{"formula": "3C-SiC(001) contacted by WN", "xc": "DFT (r2SCAN)", "specific interfacial energy [J/m²]": 0.08}
{"formula": "GaSb(110) contacted by ZrRh₃", "xc": "DFT (r2SCAN)", "specific interfacial energy [J/m²]": 0.22}
{"formula": "Si(001) contacted by WB₂", "xc": "DFT (r2SCAN)", "specific interfacial energy [J/m²]": 1.60}
{"formula": "Pd3B on O-terminated diamond(001)", "xc": "DFT (r2SCAN)", "specific interfacial energy [J/m²]": -1.21}